r2SCAN on r2SCAN+rVV10 geometries predicts that reacted HfCl4 (split into Cl3Hf (on O) and Cl (on Si)) on amorphous SiO2 with 4.1 Si-CH3 per nm² (coverage 0.69 per nm²) (remark: one small patch, and a learned potential made the glass; other products may be lower) has a shift of the vacuum level by the adsorbate (relative to the adsorbate-free surface) of 0.60 eV.